DFT results

compound & case & theory & remark & result \\
\hline
reaction Rh(chd)* → Rh* + chd* on Rh(211) & chd: 1,3-cyclohexadiene & harmonic transition-state theory on optB88-vdW//rev-vdW-DF2 & the same calculation in rev-vdW-DF2 missed its lab check on barriers & decadic logarithm of the forward rate coefficient in s⁻¹ at 200 °C 4.1; decadic logarithm of the forward rate coefficient in s⁻¹ at 300 °C 5.5; decadic logarithm of the forward rate coefficient in s⁻¹ at 400 °C 6.6; log10 of the reverse reaction rate per site in s⁻¹ at unit coverages and 300 °C 5.2 \\
surface reaction Zn(C$_2$H$_5$)F_ads → Zn(C$_2$H$_5$)_ads + F_ads on single-crystal Ru(0001) & - & harmonic transition-state theory on optB88-vdW//rev-vdW-DF2 & the same calculation in rev-vdW-DF2 missed its lab check on barriers & decadic logarithm of the forward rate coefficient in s⁻¹ at 200 °C 12.0; decadic logarithm of the forward rate coefficient in s⁻¹ at 300 °C 12.2; decadic logarithm of the forward rate coefficient in s⁻¹ at 400 °C 12.3; log10 of the reverse reaction rate per site in s⁻¹ at unit coverages and 300 °C 11.6; log10 of the fraction of gas-phase collisions with the surface that lead to reaction at 300 °C 0.0 \\
reaction BH$_3$* + F* → BH$_2$* + HF* on the Mo(321) surface & - & harmonic transition-state theory on optB88-vdW//rev-vdW-DF2 & the same calculation in rev-vdW-DF2 missed its lab check on barriers & log₁₀(k$_1$/s⁻¹), forward step, per site with θ = 1 for each adsorbed reactant, T = 200 °C -5.3; log₁₀(k$_1$/s⁻¹), forward step, per site with θ = 1 for each adsorbed reactant, T = 300 °C -2.0; log₁₀(k$_1$/s⁻¹), forward step, per site with θ = 1 for each adsorbed reactant, T = 400 °C 0.3; log10 of the reverse reaction rate per site in s⁻¹ at unit coverages and 300 °C 10.8 \\
CH$_3$CCH$_2$(a) → CH$_2$CCH$_2$(a) + H(a) on RhAl(110)-Al/Rh & - & harmonic transition-state theory on rev-vdW-DF2 & this method missed its lab check on barriers & decadic logarithm of the forward rate coefficient in s⁻¹ at 200 °C 9.1; decadic logarithm of the forward rate coefficient in s⁻¹ at 300 °C 9.8; decadic logarithm of the forward rate coefficient in s⁻¹ at 400 °C 10.2; log10 of the reverse reaction rate per site in s⁻¹ at unit coverages and 300 °C 8.0 \\
CHCHCHC(C)CH* decomposition to CHCHCH* + CHCC* on an Ni-terminated δ-Ni$_2$Si(100) slab with axes labelled so that b < a < c & - & harmonic transition-state theory on r²SCAN+rVV10//rev-vdW-DF2 & the same calculation in rev-vdW-DF2 missed its lab check on barriers & decadic logarithm of the forward rate coefficient in s⁻¹ at 200 °C -1.1; decadic logarithm of the forward rate coefficient in s⁻¹ at 300 °C 1.5; decadic logarithm of the forward rate coefficient in s⁻¹ at 400 °C 3.3; log10 of the reverse reaction rate per site in s⁻¹ at unit coverages and 300 °C 0.8 \\
Ta(NH)Cl$_2$* dissociation to TaNCl$_2$* + H* over ε-TaN(10-11) with N termination & - & harmonic transition-state theory on optB88-vdW//rev-vdW-DF2 & the same calculation in rev-vdW-DF2 missed its lab check on barriers; the barrier may be far too high, as the path may not begin at the reactant's lowest pose & decadic logarithm of the forward rate coefficient in s⁻¹ at 200 °C 2.6; decadic logarithm of the forward rate coefficient in s⁻¹ at 300 °C 4.4; decadic logarithm of the forward rate coefficient in s⁻¹ at 400 °C 5.7; log10 of the reverse reaction rate per site in s⁻¹ at unit coverages and 300 °C -2.6 \\
surface reaction SiH$_2$Cl_ads → SiHCl_ads + H_ads on single-crystal Ir(111) & - & harmonic transition-state theory on r²SCAN+rVV10//rev-vdW-DF2 & the same calculation in rev-vdW-DF2 missed its lab check on barriers; the saddle is mainly another motion than the bond's breaking & decadic logarithm of the forward rate coefficient in s⁻¹ at 200 °C 11.9; decadic logarithm of the forward rate coefficient in s⁻¹ at 300 °C 12.0; decadic logarithm of the forward rate coefficient in s⁻¹ at 400 °C 12.1; log10 of the reverse reaction rate per site in s⁻¹ at unit coverages and 300 °C 2.4 \\
elementary step Mo(CO)* → Mo* + CO* on the Si-terminated (112) surface of the tetragonal polymorph of MoSi$_2$ & - & harmonic transition-state theory on optB88-vdW//rev-vdW-DF2 & the same calculation in rev-vdW-DF2 missed its lab check on barriers & decadic logarithm of the forward rate coefficient in s⁻¹ at 200 °C -0.5; decadic logarithm of the forward rate coefficient in s⁻¹ at 300 °C 1.7; decadic logarithm of the forward rate coefficient in s⁻¹ at 400 °C 3.2; log10 of the reverse reaction rate per site in s⁻¹ at unit coverages and 300 °C 12.7 \\
reaction AlH(Me-amd)* → Al(Me-amd)* + H* on Al-terminated RuAl(100) & Me-amd: N,N'-dimethylacetamidinate & harmonic transition-state theory on rev-vdW-DF2 & this method missed its lab check on barriers & decadic logarithm of the forward rate coefficient in s⁻¹ at 200 °C 3.9; decadic logarithm of the forward rate coefficient in s⁻¹ at 300 °C 5.6; decadic logarithm of the forward rate coefficient in s⁻¹ at 400 °C 6.7; log10 of the reverse reaction rate per site in s⁻¹ at unit coverages and 300 °C 9.6 \\
reaction Mo(C6H6)* → Mo(cyclo[CCHCHCHCHCH])* + H* on Si-terminated Mo3Si(110) & - & harmonic transition-state theory on r²SCAN+rVV10//rev-vdW-DF2 & the same calculation in rev-vdW-DF2 missed its lab check on barriers & decadic logarithm of the forward rate coefficient in s⁻¹ at 200 °C -4.6; decadic logarithm of the forward rate coefficient in s⁻¹ at 300 °C -1.6; decadic logarithm of the forward rate coefficient in s⁻¹ at 400 °C 0.5; log10 of the reverse reaction rate per site in s⁻¹ at unit coverages and 300 °C 3.1 \\
CH$_3$I* decomposition to CH$_3$* + I* on the Si termination of C49-TiSi$_2$(021) in the a < c < b cell setting & - & harmonic transition-state theory on optB88-vdW//rev-vdW-DF2 & the same calculation in rev-vdW-DF2 missed its lab check on barriers & decadic logarithm of the forward rate coefficient in s⁻¹ at 200 °C 7.3; decadic logarithm of the forward rate coefficient in s⁻¹ at 300 °C 8.3; decadic logarithm of the forward rate coefficient in s⁻¹ at 400 °C 9.0; log10 of the reverse reaction rate per site in s⁻¹ at unit coverages and 300 °C -8.4; log10 of the fraction of gas-phase collisions with the surface that lead to reaction at 300 °C -2.5 \\
the reaction TaF5* + H* → TaF4* + HF* on Si-terminated TaSi2(10-12) & - & harmonic transition-state theory on rev-vdW-DF2 & this method missed its lab check on barriers; the barrier may be too low, as DFT didn't follow the whole path & log₁₀(k$_1$/s⁻¹), forward step, per site with θ = 1 for each adsorbed reactant, T = 200 °C -4.9; log₁₀(k$_1$/s⁻¹), forward step, per site with θ = 1 for each adsorbed reactant, T = 300 °C -1.8; log₁₀(k$_1$/s⁻¹), forward step, per site with θ = 1 for each adsorbed reactant, T = 400 °C 0.4; log10 of the reverse reaction rate per site in s⁻¹ at unit coverages and 300 °C 5.9 \\
the reaction C2H2* → CHC* + H* on W(110) & - & harmonic transition-state theory on RPBE//rev-vdW-DF2 & - & decadic logarithm of the forward rate coefficient in s⁻¹ at 200 °C 1.9; decadic logarithm of the forward rate coefficient in s⁻¹ at 300 °C 3.9; decadic logarithm of the forward rate coefficient in s⁻¹ at 400 °C 5.4; log10 of the reverse reaction rate per site in s⁻¹ at unit coverages and 300 °C 3.2; log10 of the fraction of gas-phase collisions with the surface that lead to reaction at 300 °C 0.0 \\